Simulation summary

[r²SCAN+rVV10] layered hexagonal (held flat) AlN with In on 33.3% of the cation sites, clamped to the wurtzite phase's (0001) plane at +2% biaxial strain, one quasi-random Al32In16N48 cell: effective coordination of Al atoms = 3.5, average bond length of Al = 1.870 Å, effective coordination of In atoms = 3.9, average bond length of In = 2.094 Å, effective coordination of N atoms = 3.3, average bond length of N = 1.913 Å
[PBEsol ΔSCF on r²SCAN+rVV10 geometries] bare Ru(0001), O atom (in Cl2MoO; bonded to Mo, and to Ru of the surface) of the adsorbed product of the step MoO2Cl2 → MoOCl2* + O*, coverage 0.99 per nm² (remark: its lab check passed, but had no case like this; the product may have lower forms): Fermi-referenced O 1s XPS binding energy calibrated to a single measured peak = 530.39 eV
[HSE06 ΔSCF on r²SCAN geometries] diamond-cubic Ge (space group Fd3̄m, no. 227), Si-Sn pair (Si_Ge–Sn_Ge), at the measured lattice, charge 0, atom: Si with 3 Ge at 2.39 Å and 1 Sn at 2.55 Å, part of the defect (remark: such values missed their lab check; one k-point can split like atoms by about 0.3 eV; the frozen core may make Si's shifts 10 to 20% too large): Si 2p core-level binding energy shift relative to substitutional Si on the Ge site in charge state 0 = -0.15 eV
[rev-vdW-DF2] MeCp adsorbed on Ir(111): d(C_ads–Ir_surf), shortest = 2.14 Å, r_max(C–C), adsorbate-internal bonds = 1.50 Å
[RPBE at r²SCAN's lattice] monoclinic HfO₂ (space group P2₁/c, no. 14), O-O pair (Oᵢ–Oᵢ), charge +1, at a 3-fold site of O, C1 symmetry, local vibrational mode: the highest of 2 (remark: its lab check passed, but had no case like this): harmonic frequency ω = 889 cm⁻¹
[hybrid DFT (HSE06)] ordered Ga₀.₁₂₅Al₀.₈₇₅N (space group Cm, no. 8), interstitial Zn atom (Znᵢ), atomically ordered alloy (remark: a lower state may be missing; the host's gap may be too narrow; this method missed its lab check): (0/2+) thermodynamic transition level above the valence band edge = 3.80 eV, (0/2+) thermodynamic transition level below the conduction band edge = 1.43 eV
[r²SCAN+rVV10] coherent epitaxial Os layer on clean TiN(100), 3 monolayers: electronic work function (EWF) = 5.06 eV, shortest adlayer–N(substrate) interatomic distance, first adlayer = 2.01 Å, QTAIM (Bader) charge per atom of the first layer = -0.19 e, abs(μ_spin) per atom (Hirshfeld, top layer) = 0.97 μB, surface-layer d-band centre with respect to the Fermi level = -1.41 eV
[DFT (r2SCAN)] amorphous InGaZnO4, In atom (bonded to 5 O; 2.97 Å from the defect) at interstitial H (charge -1; as a hydroxyl; nearest metals Zn at 2.6 Å, Ga at 2.7 Å, In at 2.7 Å, Zn at 2.8 Å and Ga at 2.8 Å) (remark: not checked against measurements; a learned potential made the glass; metals trap two of the electrons, and in HSE06 such forms are almost never as stable as charge +1; without the cell's charged background, about 0.2 eV higher per unit of positive charge; with the core hole its sign may differ): initial-state In 1s binding energy relative to the average for indium in the defect-free film = 0.01 eV, initial-state In 1s core-level shift (CLS) from the same atom's binding energy in the pristine structure = -0.34 eV
[PBE0-D3(BJ)/SMD//B3LYP-D4] aqueous Si–N hydrolysis (cluster: Si(CH₃)(NH₂)₂-NHSiH₃, model for: SiCN, reagent: H2O, assisting species: H₃PO₄), microsolvated by 3 extra waters, 1 mol/L etchant, associative route (remark: this method missed its lab check; probably overstates the barrier, as another protonated group would leave first; ωB97M-V's Si-N barriers are far below those from measured etch rates): Gibbs free energy of activation ΔG‡ at 25 °C for the greatest climb from the reactants or any previously reached minimum = 43.1 kJ/mol, log10 of the Eyring rate constant per bond (s⁻¹) at 25 °C and 1 M etchant = 5.2
[HSE06 on r²SCAN geometries] amorphous In-Ga-Zn oxide (In:Ga:Zn = 3:1:1), O atom (bonded to 3 In and 1 Ga at 1.86 to 2.57 Å), defect-free, quenched sample 4 (remark: such values missed their lab check; a learned potential made the glass): nuclear quadrupole coupling constant C_Q of ¹⁷O = 3.11 MHz
[transition-state theory on r²SCAN+rVV10] amorphous Al₂O₃ film surface with an areal OH density of 7.2/nm², WCl5 adsorbed, 1.11 nm² supercell, gas pressure 10 Pa (remark: not checked against measurements; includes a surface proton's move; one patch of a glass that a learned potential made; the adsorbed molecule has a nearly broken bond; the slab has a lower form): base-10 logarithm of the equilibrium fractional coverage of the intact adsorbate at 250 °C, without reactions = 0.0
[LC-ωPBE-D3(BJ)/SMD//B3LYP-D4] aqueous cleavage of the Si-N bond of Si(OH)3-NHSiH3 (a cluster model of silicon nitride) by HO2⁻ (keeping its O-O bond), microsolvated by 3 extra waters, 1 mol/L etchant, associative route (remark: this method missed its lab check): Int3 adduct free energy vs. free reactants (25 °C) = 21.1 kJ/mol, relative Gibbs energy of the post-reaction complex (25 °C, separated reactants as zero) = -20.2 kJ/mol
[DD-r²SCAN] low quartz (SiO₂), S-vacancy pair (S_O–Va_O), spin-polarized, total moment 1 μB at charge state +1 and 0 μB at charge state 0, not the lowest-energy structure but a metastable one at charge state 0 (remark: one charge is never the lowest (negative U)): ΔQ (+1/0) = 2.66 amu^½ Å, max. atomic displacement, +1/0 = 0.38 Å
[RPBE//rev-vdW-DF2] decomposition of chemisorbed or physisorbed CH₃CH₂CH₃ to surface-bound CH₃CH₂CH₂ and H on Co/Si-terminated CoSi(100): E_TS relative to the gas-phase reactant = 1.02 eV
[DFT (r2SCAN)] amorphous In-Ga-Zn oxide (In:Ga:Zn = 1:1:4), Zn atom (bonded to 5 O; 3.52 Å from the defect) at an O vacancy holding one H (charge +1; as H on metal; the missing O was bonded to 1 In, 1 Ga and 1 Zn; nearest metals In at 1.8 Å, Zn at 2.5 Å, Ga at 2.6 Å, In at 3.2 Å and Zn at 3.4 Å) (remark: not checked against measurements; a learned potential made the glass; without the cell's charged background, about 0.2 eV higher per unit of positive charge; with the core hole its sign may differ): initial-state Zn 1s binding energy relative to the average for zinc in the defect-free film = -0.02 eV, initial-state Zn 1s core-level shift (CLS) from the same atom's binding energy in the pristine structure = 0.07 eV
[rev-vdW-DF2] pseudomorphic Ni on monolayer h-BN (remark: the same calculation in r2SCAN+rVV10 missed its lab check on wetting; the program warned about an electronic state; a layer relaxed to another structure in this method): first-layer binding energy per atom with respect to isolated gas-phase atoms (positive if bound) = 3.50 eV
[optB88-vdW//rev-vdW-DF2] PF3 adsorbed on Rh(111) precovered with 2.0 CN per nm², 1.01 nm² cell (remark: the same calculation in rev-vdW-DF2 missed its lab check on clean surfaces): adsorption energy ΔE_ads (exothermic negative) = -1.79 eV, shift in adsorption energy vs. the clean surface (positive if weaker) = 0.02 eV
[RPBE on rescaled r²SCAN geometries] AlRh (space group Pm3̄m, no. 221), fluorine trapped by the rhodium vacancy (remark: not checked against measurements): common logarithm of the vacancy content per matrix atom that puts half of the F in F–vacancy complexes at 100 °C = -37.7, common logarithm of the vacancy content per matrix atom that puts half of the F in F–vacancy complexes at 400 °C = -21.6, common logarithm of the vacancy content per matrix atom that puts half of the F in F–vacancy complexes at 800 °C = -14.1
[ωB97M-V//r²SCAN+rVV10] HCl adsorbed on GaN(0001), with three Cl for every four top Ga atoms, coverage 0.95 per nm², intact (remark: not checked against measurements; the slab has an unscreened polarization field): adsorbate binding energy E_b (more negative = stronger binding) = -0.19 eV
[RPBE//rev-vdW-DF2] decomposition of surface-bound MoBr₄ to surface-bound MoBr₃ and Br on Mo(110) already carrying 5.3 Br adatoms per nm², 1.12 nm² surface supercell (remark: the barrier may be too high, as the path starts above the reactants' lowest state; no saddle, and the path may rise further): top of the proposed energy profile, with the gas-phase reactant as the zero of energy = -0.17 eV
[PBE0-D3(BJ)/SMD//B3LYP-D4 with no outer waters] aqueous conversion of [In(C6H4N3)(H2O)6]²⁺ (pentagonal bipyramidal, singlet, ligand bound by 1 ring N) to [In(C6H5N3)(OH)(H2O)4]²⁺ (octahedral, singlet, ligand bound by 1 ring N, protonated at ring N), balanced by liquid water; ligand, in any protonation state: benzotriazole (remark: not checked against measurements): standard Gibbs energy difference (products − reactants) at 25 °C = -27.0 kJ/mol
[DFT (r2SCAN)] zinc-blende Si₀.₅Ge₀.₅, B hopping between interstitial positions, an ordered alloy, path: the lowest for long-range travel, charge +1 (remark: not checked against measurements): barrier height for migration = 0.68 eV
[rev-vdW-DF2] decomposition of chemisorbed or physisorbed NH₃ to surface-bound NH₂ and H on N/Ti-terminated TiN(100) (remark: this method missed its lab check): activation energy from the adsorbed reactant = 1.06 eV, E_TS relative to the gas-phase reactant = 0.20 eV
[RPBE] Si substituting for Ti at the coincidence interface of C54 TiSi2(001) with bcc Ta(110), one antisite atom per 1.18 nm², matched at 6:15 surface cells, rotated by 10.7°, Ta strained by 1.6% and 0.2%, with a the shortest axis and c the longest (remark: the same calculation in r2SCAN missed its lab check; an idealized interface, with no sites tried inside the Ta; the conductor would break within itself first): Rice-Wang change in the work of separation per antisite atom, antisite on the Ta fracture surface (negative if embrittling) = -0.94 eV